* amorphous 4:1:1 indium-gallium-zinc oxide, Zn atom (bonded to 4 O at 1.92 to 2.09 Å), undefected host, quenched structure no. 3: r²SCAN (remark: such values missed their lab check; a learned potential made the glass) quadrupole coupling C_Q of ⁶⁷Zn 23.6 MHz, field-gradient asymmetry η 0.57
* reduced-density amorphous InGaZnO4 (ρ = 5.53 g cm⁻³), Zn atom (bonded to 3 O; 2.33 Å from the defect) at interstitial H (charge -1; as a hydroxyl; nearest metals Zn at 2.3 Å, In at 2.5 Å, In at 2.6 Å, In at 3.0 Å and Ga at 3.5 Å): r²SCAN (remark: such values missed their lab check; a learned potential made the glass; metals trap two of the electrons, and in HSE06 such forms are almost never as stable as charge +1; includes a lasting rearrangement of the glass) quadrupole coupling C_Q of ⁶⁷Zn 47.2 MHz, field-gradient asymmetry η 0.80
* amorphous 5:1:6 indium-gallium-zinc oxide, Zn atom (bonded to 5 O; 3.88 Å from the defect) at interstitial H (charge -1; as H on metal; nearest metals Ga at 1.6 Å, Ga at 2.4 Å, Zn at 2.4 Å, Zn at 2.9 Å and In at 3.2 Å): r²SCAN (remark: such values missed their lab check; a learned potential made the glass; usually not the lowest form at this charge; the sign means little, as η is near 1) quadrupole coupling C_Q of ⁶⁷Zn 26.3 MHz, field-gradient asymmetry η 0.95
* amorphous 1:1:2 indium-gallium-zinc oxide, Zn atom (bonded to 4 O; 3.93 Å from the defect) at an O vacancy (charge 0; the missing O was bonded to 1 In, 1 Ga and 2 Zn; nearest metals Ga at 1.7 Å, Zn at 1.7 Å, In at 1.8 Å, Zn at 2.3 Å and In at 3.4 Å): LAK on r²SCAN geometries (remark: such values missed their lab check; a learned potential made the glass) quadrupole coupling C_Q of ⁶⁷Zn -15.1 MHz
* amorphous indium zinc oxide with an atomic In:Zn ratio of 1:5, Zn atom (bonded to 4 O; 3.55 Å from the defect) at interstitial H (charge -1; as H on metal; nearest metals Zn at 1.7 Å, Zn at 1.7 Å, In at 2.7 Å, In at 3.0 Å and Zn at 3.0 Å): HSE06 on r²SCAN geometries (remark: such values missed their lab check; a learned potential made the glass; usually not the lowest form at this charge; the sign means little, as η is near 1) quadrupole coupling C_Q of ⁶⁷Zn -19.2 MHz
* amorphous gallium zinc oxide with an atomic Ga:Zn ratio of 1:5, Zn atom (bonded to 5 O at 1.95 to 2.31 Å), undefected host, quenched structure no. 2: LAK on r²SCAN geometries (remark: such values missed their lab check; a learned potential made the glass; the sign means little, as η is near 1) quadrupole coupling C_Q of ⁶⁷Zn -14.1 MHz
* amorphous 1:3:6 indium-gallium-zinc oxide, Zn atom (bonded to 5 O; to 4 O without the defect; 3.63 Å from the defect) at an O vacancy (charge +2; the missing O was bonded to 1 Ga and 3 Zn; nearest metals Zn at 2.0 Å, Zn at 2.5 Å, Zn at 2.7 Å, Ga at 2.8 Å and Ga at 3.1 Å): LAK on r²SCAN geometries (remark: such values missed their lab check; a learned potential made the glass; includes a lasting rearrangement of the glass) quadrupole coupling C_Q of ⁶⁷Zn 23.4 MHz
* amorphous 1:1:4 indium-gallium-zinc oxide, Zn atom (bonded to 4 O; to 5 O without the defect; 2.59 Å from the defect) at interstitial H (charge -1; as a hydroxyl; nearest metals Zn at 2.4 Å, Zn at 2.6 Å, Zn at 2.6 Å, Ga at 2.7 Å and In at 2.7 Å): LAK on r²SCAN geometries (remark: such values missed their lab check; a learned potential made the glass; the structure isn't a minimum in HSE06; it may ionize in a larger cell; metals trap two of the electrons, and in HSE06 such forms are almost never as stable as charge +1) quadrupole coupling C_Q of ⁶⁷Zn 28.7 MHz
* amorphous 3:1:2 indium-gallium-zinc oxide, Zn atom (bonded to 3 O and 1 H; to 4 O without the defect; 1.67 Å from the defect) at interstitial H (charge -1; as H on metal; nearest metals Zn at 1.6 Å, Zn at 1.7 Å, Ga at 3.1 Å, In at 3.3 Å and In at 3.3 Å): HSE06 on r²SCAN geometries (remark: such values missed their lab check; a learned potential made the glass; usually not the lowest form at this charge) quadrupole coupling C_Q of ⁶⁷Zn -17.8 MHz
* amorphous In-Ga-Zn oxide (In:Ga:Zn = 3:1:1), Zn atom (bonded to 4 O at 1.90 to 2.13 Å), defect-free, quenched sample 3: LAK on r²SCAN geometries (remark: such values missed their lab check; a learned potential made the glass; the sign means little, as η is near 1) quadrupole coupling C_Q of ⁶⁷Zn 33.3 MHz
* amorphous 2:1:2 indium-gallium-zinc oxide, Zn atom (bonded to 3 O; to 4 O without the defect; 1.76 Å from the defect) at an O vacancy (charge +2; the missing O was bonded to 1 In and 3 Zn; nearest metals Zn at 1.8 Å, Zn at 2.7 Å, In at 3.1 Å, Zn at 3.5 Å and Ga at 3.6 Å): HSE06 on r²SCAN geometries (remark: such values missed their lab check; a learned potential made the glass; includes a lasting rearrangement of the glass) quadrupole coupling C_Q of ⁶⁷Zn 32.1 MHz
* amorphous indium zinc oxide with an atomic In:Zn ratio of 2:1, Zn atom (bonded to 4 O at 1.91 to 2.12 Å), undefected host, quenched structure no. 1: LAK on r²SCAN geometries (remark: such values missed their lab check; a learned potential made the glass) quadrupole coupling C_Q of ⁶⁷Zn 21.5 MHz
* amorphous In-Zn oxide (In:Zn = 1:3), Zn atom (bonded to 4 O at 1.98 to 2.15 Å), defect-free, quenched sample 1: HSE06 on r²SCAN geometries (remark: such values missed their lab check; a learned potential made the glass) quadrupole coupling C_Q of ⁶⁷Zn 17.2 MHz
* amorphous gallium zinc oxide with an atomic Ga:Zn ratio of 1:2, Zn atom (bonded to 4 O at 1.85 to 2.27 Å), undefected host, quenched structure no. 1: r²SCAN with semicore states (remark: such values missed their lab check; a learned potential made the glass) quadrupole coupling C_Q of ⁶⁷Zn -35.5 MHz
* amorphous 1:3:2 indium-gallium-zinc oxide, Zn atom (bonded to 4 O; 3.61 Å from the defect) at an O vacancy holding one H (charge -1; as H on metal; the missing O was bonded to 1 In, 1 Ga and 2 Zn; nearest metals Ga at 1.5 Å, Zn at 1.9 Å, Zn at 2.6 Å, In at 2.7 Å and Ga at 3.6 Å): LAK on r²SCAN geometries (remark: such values missed their lab check; a learned potential made the glass; it may ionize in a larger cell; metals trap two of the electrons, and in HSE06 such forms are almost never as stable as charge +1) quadrupole coupling C_Q of ⁶⁷Zn -23.0 MHz